Ba2Br3Cl3Cs2 (Pmm2, no. 25) | PET-MAD-S 1.6+D3(BJ) (machine-learned potential) | enthalpy of formation -2.55 eV per atom
CuK5Se3 (P-62m, no. 189) | PET-OMat-S (machine-learned potential) | enthalpy of formation -0.86 eV per atom
L12 LaTl3 (Pm-3m, no. 221) | DFT-LDA | enthalpy of formation -0.44 eV per atom [experiment: formation enthalpy = -181 kJ/mol (AuCu3 type, 298 K, calorimetry)]
Re3S4Te4Ti (R3m, no. 160) | DFT (r2SCAN) | enthalpy of formation -0.60 eV per atom
C2PbZnZr4 (P-6m2, no. 187) | DFT (PBE) | enthalpy of formation -0.67 eV per atom
HfN2Ti (C2, no. 5) | DFT (PBEsol) | enthalpy of formation -1.87 eV per atom
TaNbC2 (Imm2) | DFT (r2SCAN) | enthalpy of formation -0.27 eV per atom
CrMgO2 (R-3m, no. 166) | DFT (r2SCAN) (remark: not the ground state; doubtful: it includes the strain energy of another functional's geometry) | enthalpy of formation -2.11 eV per atom
MoReS4 (Cm, no. 8) | r2SCAN+D3(BJ) | enthalpy of formation -0.74 eV per atom
cubic perovskite YAlO3 (Pm-3m) | DFT (PBEsol) | enthalpy of formation -3.31 eV per atom [experiment: YAlO3 (perovskite, Pnma): formation enthalpy = -1813.4 kJ/mol (298 K)]
O9Pb3Sn2Zr (Cmmm, no. 65) | MACE-MPA-0 (machine-learned potential) | enthalpy of formation -1.86 eV per atom
LaLuO3 (P3m1) | DFT (PBE) | enthalpy of formation -3.45 eV per atom
hexagonal GST-147 (P-3m1, no. 164) | PET-OMAD-S (machine-learned potential) (remark: doubtful: it includes the strain energy of another functional's geometry) | enthalpy of formation -0.12 eV per atom [experiment: formation enthalpy = -135.32 kJ/mol (layered tetradymite-like, 298 K, silver-saturated, extrapolated from 455-505 K, EMF of galvanic cells)]
Al3As2In3N4 (P3m1, no. 156) | DFT-LDA | enthalpy of formation -0.40 eV per atom
silicon diselenide (Pa-3, no. 205) | PBE+D3(BJ) | enthalpy of formation -0.05 eV per atom [experiment: SiSe2 (phase not stated): formation enthalpy = -177.6 kJ/mol (single crystal, 298.15 K, fluorine combustion calorimetry)]
Al2O6PbSn (Imm2, no. 44) | LAK (remark: doubtful: it includes the strain energy of another functional's geometry) | enthalpy of formation -2.30 eV per atom
AuIn3Sn4 (C2/m, no. 12) | DFT (r2SCAN) (remark: doubtful: it includes the strain energy of another functional's geometry) | enthalpy of formation 0.08 eV per atom
Cd2HgS6Zn3 (P3m1, no. 156) | DFT (PBEsol) | enthalpy of formation -0.63 eV per atom
S2Se2SnTi (P3m1, no. 156) | r2SCAN+D3(BJ) | enthalpy of formation -0.95 eV per atom
BrPSi (Ima2, no. 46) | PET-MAD-S 1.6+D3(BJ) (machine-learned potential) (remark: doubtful: it relaxed to a cell whose proportions differ from the given one's by over 8%) | enthalpy of formation -0.14 eV per atom
NbO8Zr3 (Pmm2, no. 25) | DFT (PBEsol) (remark: doubtful: it includes the strain energy of another functional's geometry) | enthalpy of formation -3.23 eV per atom
GeTiZr (Cmcm, no. 63) | vdW-DF-cx | enthalpy of formation -0.66 eV per atom
Sn3Ge6Si (R3m) | DFT (PBEsol) | enthalpy of formation 0.06 eV per atom
CHgPd3 (Pm-3m, no. 221) | DFT (PBE) | enthalpy of formation 0.12 eV per atom